Computed values

DFT (PBEsol) gives a 5-atom Mn cluster on Ru(0001) (lowest form found, unreacted with the surface) (remark: the same calculation in r2SCAN+rVV10 missed its lab check) a binding energy per atom relative to isolated adatoms (positive = bound) of 0.21 eV, an E_detach (one atom to an isolated adatom) of 0.38 eV, an Eb/n relative to isolated gas-phase atoms (positive = bound) of 4.20 eV and a fragmentation energy into adsorbed clusters of 3 and 2 atoms of 0.52 eV.
HSE06 ΔSCF on r²SCAN geometries gives an O atom (neighbours Ga at 1.87 Å (which has 4 O), Ga at 1.93 Å (5 O), In at 2.09 Å (5 O); 2.91 Å from the defect) at an O vacancy holding one H (charge +1; as H on metal; the missing O was bonded to 2 In and 1 Ga; nearest metals Ga at 1.8 Å, In at 2.2 Å, In at 3.0 Å, Ga at 3.7 Å and Ga at 3.7 Å) in amorphous InGaZnO4 (remark: not checked against measurements; a learned potential made the glass; without the cell's charged background, about 0.2 eV higher per unit of positive charge) an EB(O 1s) − ⟨EB(O 1s, defect-free film)⟩ of 0.15 eV.